First-principles data

Task: estimate the PBEsol (partly with r²SCAN force constants) + T-matrix and Boltzmann transport result for Cd incorporated on the C sublattice in 3C-SiC (charge +1, 3 unpaired electrons, no free-carrier scattering, 1e20 defects/cm³) (remark: the same calculation in r2SCAN missed its lab check on dopants that give free carriers; the defect's scattering is probably a little low; leaves out scattering by the defect's spin or reorientation; from a small supercell, whose images affect the defect strongly).
Answer: mean phonon-defect scattering rate (2 THz) 450 ns⁻¹, mean phonon-defect scattering rate (3 THz) 15 ns⁻¹, mean phonon-defect scattering rate (4 THz) 14 ns⁻¹, mean phonon-defect scattering rate (6 THz) 55 ns⁻¹, mean phonon-defect scattering rate (8 THz) 160 ns⁻¹ and mean phonon-defect scattering rate (12 THz) 150 ns⁻¹